Computed values

Within PBE0-D3(BJ)//ωB97X-D3(BJ), gaseous Cr(CO)4(N2)⁺ (quartet, cation of: tetracarbonyl(dinitrogen)chromium) (remark: a ground state's spin is unsure) is found to have an electronic energy of the S = 1/2 state relative to the S = 3/2 state of 0.22 eV.